Computed values

We ran r²SCAN on V3PdPt12 in P4/mmm and found that its V 3d electron count per atom (filled states) is 3.7, its occupied V 3d band center relative to the Fermi level is -2.29 eV, its Pd 4d electron count per atom (filled states) is 9.2, its occupied Pd 4d band center relative to the Fermi level is -2.64 eV, its Pt 5d electron count per atom (filled states) is 8.9 and its occupied Pt 5d band center relative to the Fermi level is -3.78 eV.
When ordered Ta0.5Nb0.5Al in P4/mmm is calculated with r²SCAN, the electronic density of states N(EF) with SO coupling is 0.40 per eV per atom and the atomisation energy per atom including spin-orbit effects is 5.57 eV atom⁻¹.
When Pd6BiSb2 in P-62m is calculated with r²SCAN, the L* value is 78, the CIE 1976 a* coordinate is -1, the CIELAB b* is 10 and the chroma C* is 10.
When ScMn3P2 in C2/m is calculated with r²SCAN, the average Bader volume of Sc is 10.9 Å³, the average Bader volume of Mn is 11.6 Å³ and the average Bader volume of P is 18.3 Å³.
We ran r²SCAN on MgPd6Si4 in P-6m2 and found that its B0 is 165 GPa.
When Ba2BiCoO6 in I4/mmm is calculated with r²SCAN+U, the B0 is 119 GPa.
We ran r²SCAN+U on Na2TlNiO4 in P2/m and found that its absolute local spin moment on Ni including SOC is 1.11 μ_B.
We ran r²SCAN on Ca6ScS8 in Fm-3m and found that its volume per atom is 24 Å^3/atom.